First-principles data

When the gas-phase dissociative electron attachment e⁻ + V(O)Me2 → VMe2⁻ + O is calculated with ωB97M-V//ωB97X-D3(BJ) (remark: not checked against measurements; unsure, as CCSD(T) disagrees), the thermochemical threshold energy at 0 K is 5.65 eV.
When the dipolar dissociation (DD) channel e⁻ + FeF(CO) → F⁻ + [Fe(CO)]⁺ + e⁻ (gas phase) is calculated with PBE0-D3(BJ)//ωB97X-D3(BJ) (remark: not checked against measurements), the thermochemical threshold energy at 0 K is 9.06 eV.
We ran PBE0-D3(BJ)//ωB97X-D3(BJ) on the gas-phase dissociative electron attachment e⁻ + La(SiH3)3 → La(SiH3)2⁻ (rearranged) + SiH3 (remark: not checked against measurements) and found that its thermochemical threshold energy at 0 K is 0.81 eV.
When the gas-phase DEA pathway of RhH(PF3) with RhH⁻ as the ionic fragment and PF3 as the neutral fragment is calculated with B2GP-PLYP-D3(BJ)//ωB97X-D3(BJ) (remark: not checked against measurements; spin-contaminated), the thermochemical threshold energy at 0 K is 1.72 eV.
When the gas-phase dissociative ionization e⁻ + InCl2(NC4H8) → InCl2 + NC4H8⁺ (rearranged) + 2 e⁻ (ligand: pyrrolidino) is calculated with B2GP-PLYP-D3(BJ)//ωB97X-D3(BJ) (remark: not checked against measurements), the thermochemical threshold energy at 0 K is 7.56 eV.
We ran PBE0-D3(BJ)//ωB97X-D3(BJ) on dissociative electron capture by gaseous LuH3 to give LuH2 + H⁻ (remark: not checked against measurements) and found that its thermochemical threshold energy at 0 K is 2.30 eV.
When the dipolar dissociation (DD) channel e⁻ + BCl2(AsH3) → Cl⁻ + [BCl(AsH3)]⁺ + e⁻ (gas phase) is calculated with PBE0-D3(BJ)//ωB97X-D3(BJ) (remark: not checked against measurements), the thermochemical threshold energy at 0 K is 7.70 eV.
We ran ωB97M-V//ωB97X-D3(BJ) on the gas-phase electron–SnH2(CO) collision process yielding the SnH(CO)⁺ fragment ion, a neutral H atom and 2 free electrons (remark: not checked against measurements) and found that its thermochemical threshold energy at 0 K is 9.59 eV.
When gas-phase dissociative attachment (e + Te(NH2)2 → NH2⁻ + Te(NH2)) is calculated with B2GP-PLYP-D3(BJ)//ωB97X-D3(BJ) (remark: not checked against measurements), the thermochemical threshold energy at 0 K is 1.61 eV.
When the gas-phase dissociative electron attachment e⁻ + Ga(acac)3 → Ga(acac)2 + acac⁻ (acac: acetylacetonato) is calculated with ωB97M-V//ωB97X-D3(BJ) (remark: not checked against measurements), the thermochemical threshold energy at 0 K is 1.55 eV.
When the gas-phase ion-pair formation e⁻ + ScBr2(NH2) → ScBr(NH2)⁺ + Br⁻ + e⁻ is calculated with r2SCAN-D4//ωB97X-D3(BJ) (remark: not checked against measurements), the thermochemical threshold energy at 0 K is 7.70 eV.
We ran PBE0-D3(BJ)//ωB97X-D3(BJ) on the gas-phase dissociative electron attachment e⁻ + tBu-amd → CH3C(N)NC(CH3)3⁻ + tBu (parent molecule: the neutral radical of the N,N'-di-tert-butylacetamidinato ligand) (remark: not checked against measurements) and found that its thermochemical threshold energy at 0 K is 0.83 eV.
When the dipolar dissociation (DD) channel e⁻ + CrF5 → F⁻ + [CrF4]⁺ + e⁻ (gas phase) is calculated with r2SCAN-D4//ωB97X-D3(BJ) (remark: not checked against measurements), the thermochemical threshold energy at 0 K is 10.11 eV.
When the electron-induced dipolar dissociation of gaseous Sr(OH)2 into Sr(OH)⁺ and OH⁻ is calculated with ωB97M-V//ωB97X-D3(BJ) (remark: not checked against measurements), the thermochemical threshold energy at 0 K is 7.80 eV.
We ran B2GP-PLYP-D3(BJ)//ωB97X-D3(BJ) on the gas-phase dissociative electron attachment e⁻ + Ir(EtCp)2 → Ir(EtCp)⁻ + EtCp (remark: not checked against measurements) and found that its thermochemical threshold energy at 0 K is 3.85 eV.
We ran B2GP-PLYP-D3(BJ)//ωB97X-D3(BJ) on the gas-phase dissociative ionization e⁻ + InF3(thf) → InF3⁺ + THF + 2 e⁻ (thf: tetrahydrofuran) (remark: not checked against measurements) and found that its thermochemical threshold energy at 0 K is 14.56 eV.